Computed values

| formula | symmetry | system | functional | remark | result | lab value |
|---|---|---|---|---|---|---|
| MgCu2F12 | #115 | 2 GPa | r2SCAN+rVV10 | doubtful | electron effective mass 0.71 electron masses | - |
| Hf4V5 | I4/mmm | - | PET-OMat-S (machine-learned potential) | - | shear modulus (Hill average) 13.92 GPa; Young's modulus (Hill average) 40.10 GPa; elastic constant C11 145.5 GPa; elastic constant C12 93.14 GPa; elastic constant C13 91.42 GPa; elastic constant C33 162.8 GPa | - |
| Os4Rh5 | #139 | - | PBEsol+DMFT | - | largest lasting moment of a d shell in the paramagnet 0.080 μB; largest instantaneous moment of a d shell 1.287 μB; mass enhancement of the quasiparticles 1.093 | - |
| pyrochlore Y2Mo2O7 | - | under uniaxial strain of +1.6% in the [001] direction | PBEsol | - | magnetic moment 0.36 μB per atom | - |
| RbHg2ScTe4 | #23 | applied [010]–[100] shear of +2.25% | PBEsol | - | electron effective mass 0.48 electron masses | - |
| Sc2Ti2CdSb | #107 | - | BLYP | doubtful: it includes the strain energy of another functional's geometry | formation energy -0.28 eV per atom | - |
| Zr4Ag3Pd5Sn4 | #215 | - | HSE06 | - | density of states within about 0.4 eV of the Fermi level 0.262 states/eV per atom | - |
| PbGe3SSe3 | #8 | uniaxially strained by -2.25% along [010], zero transverse strain | r2SCAN | - | calculated band gap 0.36 eV | - |
| MoCo4Al5 | #123 | - | HSE06 | without LO-TO splitting | highest zone-center phonon 449 cm⁻¹ | - |
| Pb3GeSe4 | #6 | chemically ordered, P1 | HSE06 | doubtful: it includes the strain energy of another functional's geometry | energy relative to the Pm order -0.055 meV/atom | - |
| Rb2GeSb2 | #72 | - | PBEsol | - | bulk modulus 16 GPa | - |
| Hg3Zn3S4Te2 | #156 | - | r2SCAN | - | volume 25.5 Å³ per atom | - |
| Mn4Fe2AlGa | #47 | - | PBEsol | doubtful: the average over energy may be far from the value at the Fermi level itself, and can even change the other way | density of states within about 0.2 eV of the Fermi level 0.795 states/eV per atom | - |
| Sr2Rh2GeSi | #99 | -2% isotropic strain within the (001) plane | PBEsol | - | volume 23.5 Å³ per atom | - |
| Ti3TaTl2C2 | #156 | 6 GPa | PBEsol | - | density of states within about 0.2 eV of the Fermi level 0.352 states/eV per atom | - |
| BaNaSeF | #129 | - | r2SCAN | - | electron effective mass 0.35 electron masses | - |
| Gd2CoAl4Si2 | #139 | - | r2SCAN | - | magnetic moment 1.61 μB per atom | - |
| Ba2HfSe4 | #139 | - | PET-MAD-S 1.6 (machine-learned potential) | - | lowest optical phonon at the zone centre (negative if imaginary) 42.94 cm⁻¹ | - |
| HfCr3N2 | #99 | - | PBEsol | doubtful | lowest optical phonon at the zone centre (negative if imaginary) 132.7 cm⁻¹ | - |
| Re3Pt12Cu | #123 | applied [001]–[100] shear of +1.5% | PET-OMat-S (machine-learned potential) | - | energy relative to the unstrained cell 1.157 meV/atom; shear stress 1.599 GPa | - |
| Tl3AsS3 | #160 | +1.6% isotropic strain within the (0001) plane | LAK | - | energy relative to the unstrained cell 1.022 meV/atom; mean in-plane stress, positive in tension 0.354 GPa | - |
| NbV4Co | #216 | - | PBEsol | - | lowest optical phonon at the zone centre (negative if imaginary) 146.7 cm⁻¹ | - |
| WNi7 | P-6m2 | - | MACE-MPA-0 (machine-learned potential) | - | volume 11.5 Å³ per atom | - |
| PbTa2O6 (lead metatantalate) | #123 | - | PBEsol | - | shear modulus (Hill average) 92.89 GPa; Young's modulus (Hill average) 243.7 GPa; elastic constant C11 438.7 GPa; elastic constant C12 77.29 GPa; elastic constant C13 126.5 GPa | - |
| HfTiP | #189 | - | rMS-RPBEl | - | volume 16.0 Å³ per atom | - |
| Sc2MnCuC | #123 | - | PET-OMat-S (machine-learned potential) | not the ground state | formation energy -0.32 eV per atom | - |
| Ge3Si4C3 | #160 | 1.5 GPa | PET-OMat-S (machine-learned potential) | - | volume 15.0 Å³ per atom | - |
| MnB2GeO6 | R-3 | spins ferromagnetic | PBEsol+U | - | magnetic moment 0.50 μB per atom | - |
| P | Pm-3m | - | r2SCAN+D3(BJ) | - | density 3.640 g/cm³; mean distance to the nearest neighbour 2.418 Å; lattice constant a 2.418 Å; mean distance from the P site to its first shell of neighbours 2.418 Å | P (white, I-43m): density 1.8 g/cm³ (298 K) |
| Nb2Ir2In | #127 | - | r2SCAN | - | density 13.00 g/cm³; mean distance to the nearest neighbour 2.747 Å; lattice constant a 7.709 Å; lattice constant c 2.944 Å; mean distance from the Ir site to its 11 nearest neighbours 2.816 Å | - |
| monoclinic benzene (C6H6) | #14 | 1.5 GPa | r2SCAN+D3(BJ) | without LO-TO splitting | highest zone-center phonon 3213 cm⁻¹ | - |
| Nb4CrFe3 | #123 | - | PET-OMat-S (machine-learned potential) | - | shear modulus (Hill average) 55.17 GPa; Young's modulus (Hill average) 150.8 GPa; elastic constant C11 274.3 GPa; elastic constant C12 152.0 GPa; elastic constant C13 145.3 GPa; elastic constant C33 269.2 GPa | - |